First-principles data

We ran vdW-DF on tetragonal ScTiAuGa [P4mm] and found that its volume is 18.6 Å^3/atom.